DFT results

zirconium tungsten carbide Zr₂W₂C₃ in C2/m
functional: r2SCAN meta-GGA
optical absorption per unit volume of a small spherical particle in water between 400 and 700 nm: 13 μm²/μm³
optical absorption per unit volume of a small spherical particle in water between 700 and 1350 nm: 5.9 μm²/μm³

ZrRhCuSn in F-43m
functional: r2SCAN meta-GGA
optical absorption per unit volume of a small spherical particle in water between 400 and 700 nm: 11 μm²/μm³
optical absorption per unit volume of a small spherical particle in water between 700 and 1350 nm: 2.5 μm²/μm³

ordered Sc₂BiSb₀.₅As₀.₅ in P2/m
functional: r2SCAN+rVV10
optical absorption per unit volume of a small spherical particle in water between 400 and 700 nm: 11 μm²/μm³
optical absorption per unit volume of a small spherical particle in water between 700 and 1350 nm: 4.9 μm²/μm³

Nd₃Tl intermetallic in Pm-3m
functional: r2SCAN meta-GGA
optical absorption per unit volume of a small spherical particle in water between 400 and 700 nm: 20 μm²/μm³
optical absorption per unit volume of a small spherical particle in water between 700 and 1350 nm: 3.9 μm²/μm³